Computed values

| Crystal | Symmetry | Case | Theory | Remark | Result |
|---|---|---|---|---|---|
| amorphous InGaZnO4 of low density (4.75 g/cm³) | - | O atom (bonded to 2 In and 1 Ga; 3.21 Å from the defect) at interstitial H (charge +1; as a hydroxyl; nearest metals In at 2.7 Å, In at 2.8 Å, Zn at 2.9 Å, In at 3.2 Å and In at 3.6 Å) | HSE06 on r2SCAN geometries | such values missed their lab check; a learned potential made the glass; includes a lasting rearrangement of the glass | quadrupole coupling C_Q of ¹⁷O 4.25 MHz |
| Si(100)(2×1) with 0.5 ML NH2 and 0.5 ML H paired on each dimer, with NH2 confined to one side of the row | - | surface Si atom (bonded to 3 Si, and to F of the adsorbate; 2.9 Å below the adsorbate-free surface's top heavy atom; one of 2 alike) beside reacted ClF3 (split into Cl (on Si) and 3 × F (on Si)), θ = 0.85 nm⁻² | PBEsol ΔSCF on r2SCAN+rVV10 geometries | other products may be lower | core-level Si 2p3/2 binding energy (from the vacuum level of the adsorbate-free surface, calibrated to one measured line) 104.30 eV; core-level Si 2p3/2 binding-energy shift (relative to the substrate's own line) 0.91 eV |
| amorphous In-Zn mixed oxide with a molar In-to-Zn ratio of 1:5 | - | O atom (neighbours Zn at 1.98 Å (which has 4 O), Zn at 2.03 Å (4 O), In at 2.11 Å (3 O), In at 2.34 Å (5 O); 3.35 Å from the defect) at an O vacancy holding one H (charge 0; as H on metal; the missing O was bonded to 1 In and 2 Zn; nearest metals In at 1.7 Å, Zn at 2.2 Å, Zn at 2.5 Å, Zn at 2.6 Å and Zn at 3.1 Å) | r2SCAN | a learned potential made the glass; this form is never the stable one in HSE06 | net s spin on the atom (in its PAW sphere) 0.002 electrons; net p spin on the atom (in its PAW sphere) 0.051 electrons |
| amorphous Al2O3 surface with an OH density of 7.2 nm⁻² | - | reaction [C6H5N]H* + MoO2Cl2 → [C6H5N]MoO2Cl* + HCl at a full inhibitor layer of aniline (bound by aniline + OH* → C6H6N* + H2O; 4.5 per nm²), less one molecule per cell,, supercell area of 1.11 nm² | r2SCAN+rVV10 | one patch of a glass that a learned potential made; the slab has a lower form | reacting H-Cl distance at the transition state 1.55 Å; reacting Mo-N distance at the transition state 2.04 Å; reacting N-H distance at the transition state 1.35 Å; reacting Mo-Cl distance at the transition state 3.72 Å |
| Si–N bond-breaking reaction between OH⁻ and a cluster mimicking silicon nitride (Si(OH)2F-NHSiH3) under aqueous conditions | - | microsolvated by 3 extra waters, 1 mol/L etchant, associative route | PBE0-D3(BJ)/SMD//B3LYP-D4 | this method missed its lab check; the change with temperature is unreliable; ωB97M-V's Si-N barriers are far below those from measured etch rates | log10 of the Eyring rate per bond in s⁻¹ (80 °C, 1 mol/L of etchant) 4.5 |
| hexagonal La2O3 | P-3m1 | vacancy of O next to a vacancy of O, charge +1, spin 1/2, on the O site with 6 La at a mean 2.73 Å and the O site with 4 La at a mean 2.39 Å, about Cs symmetry, nucleus: La with 5 O at 2.32 to 2.77 Å, 4.09 Å from the atom with the most spin, mean of 2 alike | DD-PBE0 on HSE06 geometries | hardly checked against measurements for such a metal; the orbital term is left out, and may be large; the isotropic part lacks core polarization | isotropic ¹³⁹La hyperfine coupling a -25.5 MHz; axial ¹³⁹La hyperfine coupling b (A∥ = a + 2b) 24.0 MHz |
| HF-adsorbed fluorinated β-Ga2O3(010) (0.7 HF nm⁻², rearranged termination with terminal and bridging F) | - | reaction HF(g) → HF(surface, split or whole), cell area 1.37 nm² | rev-vdW-DF2//r2SCAN+rVV10 | not checked against measurements; a rebuilt layer, which a real surface needn't reach | mean reaction energy (from zero up to this coverage) -0.84 eV |
| AlN(0001) with θ(NH2) = 0.75 and θ(NH3) = 0.25 per top-layer Al atom | - | reaction N-H* + hexyne → N-(hexyne·H)* (hexyne = 3-hexyne), 1.00 nm² periodic slab, gas held at 10 Pa | transition-state theory on ωB97M-V//r2SCAN+rVV10 | r2SCAN+rVV10 missed its lab check on sticking probabilities; a higher saddle may lie on the way; a lower path may exist; the polar slab has an unscreened field | Arrhenius activation energy of the reaction from the adsorbed state (250 °C) 2.16 eV; log10 of the rate constant of the reaction from the adsorbed state in s⁻¹ (250 °C) -9.5; log10 of the reverse rate constant in s⁻¹ (250 °C) -5.0; log10 of the forward rate per site in s⁻¹, ignoring the reverse reaction (250 °C) -17.1 |
| aqueous cleavage of the As-O bond of As(OH)2-OAs(OH)2 (a cluster model of the native oxide of a III-V compound of As) by HF with H3O⁺ | - | with 3 extra waters treated explicitly, 1 mol L⁻¹ preassembled etchant, direct pathway involving no adduct | r2SCAN-D4/SMD//B3LYP-D4 | this method missed its lab check | Gibbs energy barrier at 25 °C (largest rise from the reactants or any minimum reached first) 50.3 kJ/mol; log10 of the Eyring rate per bond in s⁻¹ (25 °C, 1 mol/L of preassociated etchant) 4.0 |
| (001) surface of tetragonal (P42/nmc) ZrO2 | - | indexed on the primitive cell, with water at a chemical potential of -1.0 eV from a free molecule's energy at 0 K, lowest termination found | r2SCAN+rVV10 | this method missed its lab check | surface energy 1.44 J/m² |
| elementary step CHCHCCH* + * → CHCCHC* + H* on Ir(211) | - | - | rev-vdW-DF2 | this method missed its lab check | activation barrier from the adsorbed reactant 0.71 eV |
| T-phase (P4mm) BaTiO3 (001) layer between two grounded Pt (001) contacts | - | 17 cation planes thick, ending in BaO, at -3% biaxial strain, fcc Pt strained to fit the film, single domain | r2SCAN+rVV10 | the same calculation in HSE06 missed its lab check; an interface reacted | electron barrier (interface that the polarization points away from) 0.51 eV; electron barrier (interface that the polarization points toward) 0.81 eV; hole barrier (interface that the polarization points away from) 1.81 eV; hole barrier (interface that the polarization points toward) 1.50 eV |
| P substituting for Ni at the coincidence interface of NiAl(110) with Ru(0001) | - | one solute atom per 0.93 nm², matched at 8:15 surface cells, rotated by 30°, Ru strained by -0.2% and -2.2% | PBEsol | not checked against measurements; an idealized interface, with no sites tried inside the Ru | segregation energy from a substitutional site in bulk NiAl (negative if bound) (most stable site) -2.11 eV |
| wurtzite-structure GaN with 33.3% of its cation sites occupied by Gd | - | relaxed lattice parameters and positions (zero stress), one Ga32Gd16N48 SQS, no configurational averaging | r2SCAN+rVV10 | not checked against measurements | lattice constant a 3.404 Å; lattice constant c 5.354 Å |
| OH-terminated amorphous SiO2 (4.1 OH nm⁻²) | - | O atom (in a molecule with no bond to the surface; bonded to C; one of 2 alike) of intact adsorbed RuCpEt(CO)2, θ = 0.69 nm⁻² | r2SCAN on r2SCAN+rVV10 geometries | one small patch, and a learned potential made the glass; the surface is metastable, as it has a lower form | Bader charge of O (ground state) -1.16 e; Bader charge of O (with the core hole, counting its charge) -0.69 e; adsorbate's gain of Bader electrons with the core hole (which overstates the charge transfer) 0.05; range of the initial-state O 1s shifts over the like atoms (highest less lowest) 0.22 eV |
| m-hafnium(IV) oxide | - | Si_Hf, charge +1, spin 1/2, about C1 symmetry, nucleus: O with 3 Hf at 2.07 to 2.15 Å, 4.2 Å from the atom with the most spin | PBEsol on HSE06 geometries | - | isotropic ¹⁷O hyperfine coupling a -4.60 MHz; axial ¹⁷O hyperfine coupling b (A∥ = a + 2b) -3.08 MHz; quadrupole coupling eQVzz/h of ¹⁷O -1.21 MHz; net spin on the atom (in its Voronoi cell) 0.018 electrons |
| amorphous In-Ga-Zn oxide (In:Ga:Zn = 2:1:2) | - | O vacancy (charge +1; the missing O was bonded to 1 In, 1 Ga and 1 Zn; nearest metals Ga at 1.9 Å, Zn at 2.1 Å, Zn at 2.6 Å, In at 3.0 Å and Ga at 3.7 Å) | HSE06 | not checked against measurements; a learned potential made the glass | energy relative to the mean of the two neighbouring charge states (positive if this form is never stable) 0.60 eV |
| alpha-diarsenic tritelluride | C2/m | Li_i | DD-RSH-CAM | a lower state may be missing; this method missed its lab check | highest stable charge 1 e; lowest stable charge 0.00 e |
| reaction Ni(cyclo[CCHCHCHCH])(NO)* → Ni(NO)* + cyclo[CCHCHCHCH]* on Ni/Si-terminated NiSi(111) | - | - | r2SCAN+rVV10//rev-vdW-DF2 | the same calculation in rev-vdW-DF2 missed its lab check | activation barrier from the adsorbed reactant 1.56 eV |
| beta-Si3N4 (10-10) (clean surface) | - | surface N atom (bonded to 2 Si, and to Hf of the adsorbate; level with the adsorbate-free surface's top heavy atom; one of 2 alike) beside reacted HfCl4 (split into Cl2Hf (on N and Si) and 2 × Cl (on Si)), θ = 0.76 nm⁻² | PBEsol ΔSCF on r2SCAN+rVV10 geometries | its lab check passed, but had no case like this; other products may be lower | core-level N 1s binding energy (from the vacuum level of the adsorbate-free surface, calibrated to one measured line) 403.25 eV; core-level N 1s binding-energy shift (relative to the substrate's own line) -0.41 eV |
| wurtzite ZnO doped with 50% Mg on the cation sites, with the dopants aligned in continuous columns along the c axis | - | Zn24Mg24O48 cell at its equilibrium lattice parameters | r2SCAN | not checked against measurements | electromechanical coupling kt² 14.2 % |
| CpH* on RhAl(110) (Al/Rh termination) | - | - | detailed balance with unit sticking on rev-vdW-DF2 | this method missed its lab check on binding energies | log10 of the desorption rate constant in s⁻¹ (200 °C) 0.9; log10 of the desorption rate constant in s⁻¹ (300 °C) 3.9; log10 of the desorption rate constant in s⁻¹ (400 °C) 6.0 |
| gaseous W(CO)(NO)⁻ | - | singlet, anion of: carbonyl(nitrosyl)tungsten | ωB97X-D3(BJ) | - | W-C distance 1.904 Å; W-N distance 1.749 Å; C-W-N angle 88 degrees |
| TiO2 (rutile phase, 8-f.u. supercell, 1 Ti replaced with Ge) | - | pseudomorphic (110) film on IrO2, Cm symmetry, referred to the ideal rutile axes with a ≤ b | PBEsol | not checked against measurements; for one orientation of the dopants | lattice constant a 4.470 Å; lattice constant b 4.470 Å; lattice constant c 3.154 Å; volume per formula unit 31.51 Å³; largest deviation of a cell angle from 90° 0.2 degrees |